In(OH)3 (space group Cc)
functional: DFT-PBEsol
theoretical density: 4.64 g/cm^3
experiment: In(OH)3 (dzhalindite, Im-3): density = 4.34 g/cm³

CaPbF$_4$ (space group I4$_1$/amd)
functional: PBE0
formation energy from the elements: -3.2 eV atom⁻¹